Task: estimate the r2SCAN+rVV10 result for a surface O atom (bonded to 3 Ge; 3.7 Å below the surface's top heavy atom; one of 6 alike) of fluorinated (110)-oriented rutile GeO<sub>2</sub> with surface F densities of 5.6 nm⁻² (terminal) and 5.6 nm⁻² (bridging).
Answer: shortest bond length O-Ge 1.87 Å and longest bond length O-Ge 1.97 Å

Task: estimate the r2SCAN+rVV10 result for an O atom (bonded to 3 Ge of the surface) of reacted O2 (split into 2 × O (on Ge)) on bare Ge(100) slab with p(2×2) dimer buckling (areal coverage of 0.78 per square nanometer) (remark: other products may be lower).
Answer: shortest bond length O-Ge (to the surface) 1.86 Å, longest bond length O-Ge (to the surface) 1.97 Å and height above the adsorbate-free surface's top heavy atom -2.2 Å